Simulation summary

Ag2Fe2TiSe6 (P-31m) by DFT-PBEsol → density 6.714 g/cm³, mean distance to the nearest neighbour 2.485 Å, lattice constant a 5.856 Å, lattice constant c 7.071 Å, mean distance from the Fe site to its 6 nearest neighbours 2.398 Å
Y3Co3Sn (Cmcm, no. 63) by DFT (r2SCAN) → density 6.559 g/cm³, mean distance to the nearest neighbour 2.594 Å, lattice constant a 4.242 Å, lattice constant b 10.17 Å, lattice constant c 13.20 Å, mean distance from the Sn site to its 4 nearest neighbours 2.693 Å